Simulation summary

| Compound | System | Theory | Remark | Pressure coefficient of the transition level's height above the valence band (0/-1) [meV/GPa] | Pressure coefficient of the transition level's depth below the conduction band (0/-1) [meV/GPa] |
|---|---|---|---|---|---|
| alpha-quartz SiO₂ | V_Si–Zr_Si center, lowest formation energy configuration for each q | r²SCAN | depends on the cell's size; not checked against measurements | 35 | 58 |